| crystal | symmetry | functional | result |
|---|---|---|---|
| orthorhombic Co2 Mg1 O3 | Cmc2_1 | HSE06 | maximum on-site magnetic moment 2.48 μB; μ0M 0.00 T; ferromagnetic stabilization energy relative to the lowest competing magnetic order -40 meV per magnetic atom |
| rhombohedral Ca2 O5 Sr3 | R-3m | r2SCAN | atomic volume 15.8 Å³/atom |